{"compound": "orthorhombic LaYGaSn", "space_group": "Amm2, No. 38", "method": "DFT (r2SCAN)", "logarithmic volume derivative of the magnetic moment": -0.35, "hydrostatic bulk modulus [GPa]": 63.8}